DFT results

1. CuMgO2 (P-6m2): PBE+U (remark: doubtful: it includes the strain energy of another functional's geometry) energy per atom referenced to the Pm structure -48.65 meV atom⁻¹
2. SiSn (P63mc): GFN1-xTB (tight binding) energy per atom referenced to the Pm structure 194.7 meV atom⁻¹
3. CoRu (R-3m): RPBE (remark: not the ground state; doubtful: it includes the strain energy of another functional's geometry) energy per atom referenced to the Pm structure 17.31 meV atom⁻¹
4. 2H-CSi: PBE energy per atom referenced to the Pm structure -838.3 meV atom⁻¹
5. AuPt (P-6m2): PET-OMAD-S (machine-learned potential) energy per atom referenced to the Pm structure -11.50 meV atom⁻¹
6. GeSi (P63/mmc): r²SCAN (remark: doubtful: it includes the strain energy of another functional's geometry) energy per atom referenced to the Pm structure 448.0 meV atom⁻¹